Crystal, System, Theory, CBM depth below vacuum [eV]
PbBr₂ (lead dibromide), two-dimensional crystal, rev-vdW-DF2, 4.40